Calculations on FeCo<sub>4</sub> (I4/mmm) with SevenNet-0 (machine-learned potential) yield an elastic stiffness c44 of 123.7 GPa, a Poisson's ratio from the Hill-averaged bulk and shear moduli of 0.280, a longitudinal sound speed in the polycrystalline material of 5.573 km/s, a transverse elastic wave velocity in the polycrystal of 3.080 km/s and a Debye temperature from elastic wave velocities of 462.2 K.

Calculations on ilmenite MgSnO<sub>3</sub> with MACE-MPA-0 (machine-learned potential) yield an elastic stiffness c44 of 66.81 GPa.

With SevenNet-0 (machine-learned potential), we obtain for Co<sub>2</sub>Cu (P-3m1) an elastic stiffness c44 of 32.56 GPa and a Poisson's ratio from the Hill-averaged bulk and shear moduli of 0.372.

Calculations on AgAl<sub>6</sub> (R-3) with PET-MAD-S 1.6 (machine-learned potential) yield an elastic stiffness c44 of 40.01 GPa.